Calculated properties

With r2SCAN, we obtain for the 99Ru nuclear gamma resonance (NGR) spectrum of tetragonal SnTaRu₂ (I4/mmm, no. 139) a Ru Mössbauer isomer shift with respect to ruthenium metal of -0.43 mm/s, a quadrupolar coupling constant at the Ru nucleus of 0.10 mm/s, a main component Vzz of the EFG tensor at Ru of 1.29 ×10²¹ V/m² and a (Vxx − Vyy)/Vzz at the Ru site of 0.00.
With r2SCAN, we obtain for the 99Ru nuclear gamma resonance (NGR) spectrum of cubic InPdRuSc (F-43m, no. 216) a Ru Mössbauer isomer shift with respect to ruthenium metal of -0.58 mm/s and a quadrupolar coupling constant at the Ru nucleus of 0.00 mm/s.
Calculations on the 99Ru nuclear gamma resonance (NGR) spectrum of tetragonal RuReV₂ (P4/mmm, no. 123) with r2SCAN yield a Ru Mössbauer isomer shift with respect to ruthenium metal of 0.05 mm/s, a quadrupolar coupling constant at the Ru nucleus of -0.13 mm/s, a main component Vzz of the EFG tensor at Ru of -1.61 ×10²¹ V/m² and a (Vxx − Vyy)/Vzz at the Ru site of 0.00.
Calculations on the 99Ru nuclear gamma resonance (NGR) spectrum of monoclinic RuLa₆Se₅ (C2/m, no. 12) with r2SCAN+rVV10 yield a Ru Mössbauer isomer shift with respect to ruthenium metal of 0.53 mm/s and a quadrupolar coupling constant at the Ru nucleus of 0.06 mm/s.
With r2SCAN, we obtain for the 99Ru nuclear gamma resonance (NGR) spectrum of orthorhombic RuMn₅Ta₆ (Immm, no. 71) a Ru Mössbauer isomer shift with respect to ruthenium metal of 0.16 mm/s, a quadrupolar coupling constant at the Ru nucleus of 0.08 mm/s, a main component Vzz of the EFG tensor at Ru of 0.97 ×10²¹ V/m² and a (Vxx − Vyy)/Vzz at the Ru site of 0.82.
With r2SCAN, we obtain for the 99Ru Mössbauer spectrum of WRuIr6 (P4/mmm) a Ru Mössbauer isomer shift with respect to ruthenium metal of -0.25 mm/s, a quadrupolar coupling constant at the Ru nucleus of 0.10 mm/s, a main component Vzz of the EFG tensor at Ru of 1.30 ×10²¹ V/m² and a (Vxx − Vyy)/Vzz at the Ru site of 0.00.
Calculations on the 99Ru Mössbauer spectrum of Ti2TcRu (Fm-3m) with r2SCAN yield a Ru Mössbauer isomer shift with respect to ruthenium metal of 0.07 mm/s and a quadrupolar coupling constant at the Ru nucleus of 0.00 mm/s.
With r2SCAN, we obtain for the 99Ru Mössbauer spectrum of LaRu2Zn2B (P4/mmm) a Ru Mössbauer isomer shift with respect to ruthenium metal of -0.30 mm/s, a quadrupolar coupling constant at the Ru nucleus of 0.99 mm/s, a main component Vzz of the EFG tensor at Ru of 12.8 ×10²¹ V/m² and a (Vxx − Vyy)/Vzz at the Ru site of 0.52.
Calculations on the 99Ru nuclear gamma resonance (NGR) spectrum of trigonal AcGeRuO₆ (P-31c, no. 163) with r2SCAN yield a Ru Mössbauer isomer shift with respect to ruthenium metal of 0.06 mm/s, a quadrupolar coupling constant at the Ru nucleus of 0.20 mm/s, a main component Vzz of the EFG tensor at Ru of 2.55 ×10²¹ V/m² and a (Vxx − Vyy)/Vzz at the Ru site of 0.14.
With r2SCAN+rVV10, we obtain for the 99Ru nuclear gamma resonance (NGR) spectrum of orthorhombic Ru₂La₅Te₂ (Cmce, no. 64) a Ru Mössbauer isomer shift with respect to ruthenium metal of 0.23 mm/s, a quadrupolar coupling constant at the Ru nucleus of -0.07 mm/s, a main component Vzz of the EFG tensor at Ru of -0.93 ×10²¹ V/m² and a (Vxx − Vyy)/Vzz at the Ru site of 0.79.
Calculations on the 99Ru nuclear gamma resonance (NGR) spectrum of monoclinic RuSiON₅H₁₂F₇ (Pc, no. 7) with r2SCAN+rVV10 yield a Ru Mössbauer isomer shift with respect to ruthenium metal of -0.12 mm/s, a quadrupolar coupling constant at the Ru nucleus of 0.87 mm/s, a main component Vzz of the EFG tensor at Ru of 11.2 ×10²¹ V/m² and a (Vxx − Vyy)/Vzz at the Ru site of 0.09.
With r2SCAN+rVV10, we obtain for the 99Ru nuclear gamma resonance (NGR) spectrum of cubic RuCsBr₆ (F-43m, no. 216) a Ru Mössbauer isomer shift with respect to ruthenium metal of -0.28 mm/s, a quadrupolar coupling constant at the Ru nucleus of -0.01 mm/s, a main component Vzz of the EFG tensor at Ru of -0.16 ×10²¹ V/m² and a (Vxx − Vyy)/Vzz at the Ru site of 0.00.
Calculations on the 99Ru nuclear gamma resonance (NGR) spectrum of tetragonal Al₃Ru₂Co (P4/mmm, no. 123) with r2SCAN yield a Ru Mössbauer isomer shift with respect to ruthenium metal of -0.37 mm/s, a quadrupolar coupling constant at the Ru nucleus of -0.06 mm/s, a main component Vzz of the EFG tensor at Ru of -0.72 ×10²¹ V/m² and a (Vxx − Vyy)/Vzz at the Ru site of 0.70.
With r2SCAN, we obtain for the 99Ru nuclear gamma resonance (NGR) spectrum of tetragonal RuFeSrGe₂ (I-4m2, no. 119) a Ru Mössbauer isomer shift with respect to ruthenium metal of -0.42 mm/s, a quadrupolar coupling constant at the Ru nucleus of -0.06 mm/s, a main component Vzz of the EFG tensor at Ru of -0.81 ×10²¹ V/m² and a (Vxx − Vyy)/Vzz at the Ru site of 0.00.
With r2SCAN, we obtain for the 99Ru Mössbauer spectrum of La2RuGa2 (C2/m) a Ru Mössbauer isomer shift with respect to ruthenium metal of -0.36 mm/s, a quadrupolar coupling constant at the Ru nucleus of 0.27 mm/s, a main component Vzz of the EFG tensor at Ru of 3.50 ×10²¹ V/m² and a (Vxx − Vyy)/Vzz at the Ru site of 0.19.
Calculations on the 99Ru nuclear gamma resonance (NGR) spectrum of tetragonal Al₃Ru₄Mn (P4/mmm, no. 123) with r2SCAN yield a Ru Mössbauer isomer shift with respect to ruthenium metal of -0.31 mm/s.
With r2SCAN, we obtain for the 99Ru Mössbauer spectrum of BaSrRu2Ge2 (P4mm) a Ru Mössbauer isomer shift with respect to ruthenium metal of -0.47 mm/s, a quadrupolar coupling constant at the Ru nucleus of 0.56 mm/s, a main component Vzz of the EFG tensor at Ru of 7.26 ×10²¹ V/m² and a (Vxx − Vyy)/Vzz at the Ru site of 0.05.
Calculations on the 99Ru nuclear gamma resonance (NGR) spectrum of tetragonal Ga₂RuSc₃ (P4/mmm, no. 123) with r2SCAN yield a Ru Mössbauer isomer shift with respect to ruthenium metal of -0.09 mm/s, a quadrupolar coupling constant at the Ru nucleus of 0.32 mm/s, a main component Vzz of the EFG tensor at Ru of 4.14 ×10²¹ V/m² and a (Vxx − Vyy)/Vzz at the Ru site of 0.00.
Calculations on the 99Ru nuclear gamma resonance (NGR) spectrum of monoclinic OsRuSb₄ (P2/m, no. 10) with r2SCAN yield a Ru Mössbauer isomer shift with respect to ruthenium metal of -0.58 mm/s, a quadrupolar coupling constant at the Ru nucleus of 1.14 mm/s, a main component Vzz of the EFG tensor at Ru of 14.7 ×10²¹ V/m² and a (Vxx − Vyy)/Vzz at the Ru site of 0.79.
With r2SCAN, we obtain for the 99Ru nuclear gamma resonance (NGR) spectrum of cubic PtRuZrMg (F-43m, no. 216) a Ru Mössbauer isomer shift with respect to ruthenium metal of -0.38 mm/s and a quadrupolar coupling constant at the Ru nucleus of 0.00 mm/s.
With r2SCAN, we obtain for the 99Ru nuclear gamma resonance (NGR) spectrum of orthorhombic Ru₂MgSi (Cmcm, no. 63) a Ru Mössbauer isomer shift with respect to ruthenium metal of -0.37 mm/s, a quadrupolar coupling constant at the Ru nucleus of 0.09 mm/s, a main component Vzz of the EFG tensor at Ru of 1.19 ×10²¹ V/m² and a (Vxx − Vyy)/Vzz at the Ru site of 0.23.
With r2SCAN, we obtain for the 99Ru nuclear gamma resonance (NGR) spectrum of rhombohedral RuBaO₅ (R-3c, no. 167) a Ru Mössbauer isomer shift with respect to ruthenium metal of 0.96 mm/s, a quadrupolar coupling constant at the Ru nucleus of -1.47 mm/s, a main component Vzz of the EFG tensor at Ru of -18.9 ×10²¹ V/m² and a (Vxx − Vyy)/Vzz at the Ru site of 0.01.
Calculations on the 99Ru Mössbauer spectrum of SrLa2MgRu (P4/mmm) with r2SCAN yield a Ru Mössbauer isomer shift with respect to ruthenium metal of -0.07 mm/s, a quadrupolar coupling constant at the Ru nucleus of -1.30 mm/s, a main component Vzz of the EFG tensor at Ru of -16.8 ×10²¹ V/m² and a (Vxx − Vyy)/Vzz at the Ru site of 0.00.
Calculations on the 99Ru Mössbauer spectrum of Ru2TiAl (P4/mmm) with r2SCAN yield a Ru Mössbauer isomer shift with respect to ruthenium metal of -0.20 mm/s, a quadrupolar coupling constant at the Ru nucleus of -0.17 mm/s, a main component Vzz of the EFG tensor at Ru of -2.21 ×10²¹ V/m² and a (Vxx − Vyy)/Vzz at the Ru site of 0.00.
With r2SCAN, we obtain for the 99Ru nuclear gamma resonance (NGR) spectrum of tetragonal PtRu₂V (P4/mmm, no. 123) a Ru Mössbauer isomer shift with respect to ruthenium metal of -0.05 mm/s, a quadrupolar coupling constant at the Ru nucleus of 0.08 mm/s, a main component Vzz of the EFG tensor at Ru of 1.04 ×10²¹ V/m² and a (Vxx − Vyy)/Vzz at the Ru site of 0.90.
Calculations on the 99Ru nuclear gamma resonance (NGR) spectrum of hexagonal Bi₂RuHf₆ (P-62m, no. 189) with r2SCAN yield a Ru Mössbauer isomer shift with respect to ruthenium metal of 0.28 mm/s, a quadrupolar coupling constant at the Ru nucleus of 1.36 mm/s, a main component Vzz of the EFG tensor at Ru of 17.5 ×10²¹ V/m² and a (Vxx − Vyy)/Vzz at the Ru site of 0.00.
With r2SCAN, we obtain for the 99Ru nuclear gamma resonance (NGR) spectrum of triclinic RuTl₂Cl₂F₄ (P-1, no. 2) a Ru Mössbauer isomer shift with respect to ruthenium metal of -0.32 mm/s, a quadrupolar coupling constant at the Ru nucleus of 1.35 mm/s, a main component Vzz of the EFG tensor at Ru of 17.4 ×10²¹ V/m² and a (Vxx − Vyy)/Vzz at the Ru site of 0.12.
With r2SCAN, we obtain for the 99Ru nuclear gamma resonance (NGR) spectrum of orthorhombic HgRuTh (Cmcm, no. 63) a Ru Mössbauer isomer shift with respect to ruthenium metal of -0.13 mm/s, a quadrupolar coupling constant at the Ru nucleus of -0.92 mm/s, a main component Vzz of the EFG tensor at Ru of -11.9 ×10²¹ V/m² and a (Vxx − Vyy)/Vzz at the Ru site of 0.26.
Calculations on the 99Ru Mössbauer spectrum of Y2CoRuO6 (P21/c) with r2SCAN yield a Ru Mössbauer isomer shift with respect to ruthenium metal of -0.29 mm/s, a quadrupolar coupling constant at the Ru nucleus of 0.90 mm/s, a main component Vzz of the EFG tensor at Ru of 11.7 ×10²¹ V/m² and a (Vxx − Vyy)/Vzz at the Ru site of 0.28.
Calculations on the 99Ru Mössbauer spectrum of CrFeRuSi (F-43m) with r2SCAN yield a Ru Mössbauer isomer shift with respect to ruthenium metal of -0.16 mm/s, a quadrupolar coupling constant at the Ru nucleus of -0.04 mm/s, a main component Vzz of the EFG tensor at Ru of -0.48 ×10²¹ V/m² and a (Vxx − Vyy)/Vzz at the Ru site of 0.00.
Calculations on the 99Ru nuclear gamma resonance (NGR) spectrum of orthorhombic PtRhRuZr (Pmmm, no. 47) with r2SCAN yield a Ru Mössbauer isomer shift with respect to ruthenium metal of -0.20 mm/s, a quadrupolar coupling constant at the Ru nucleus of -0.20 mm/s, a main component Vzz of the EFG tensor at Ru of -2.53 ×10²¹ V/m² and a (Vxx − Vyy)/Vzz at the Ru site of 0.78.
With r2SCAN, we obtain for the 99Ru nuclear gamma resonance (NGR) spectrum of orthorhombic Zn₄RuMg (Immm, no. 71) a Ru Mössbauer isomer shift with respect to ruthenium metal of -0.65 mm/s, a quadrupolar coupling constant at the Ru nucleus of 0.28 mm/s, a main component Vzz of the EFG tensor at Ru of 3.55 ×10²¹ V/m² and a (Vxx − Vyy)/Vzz at the Ru site of 0.63.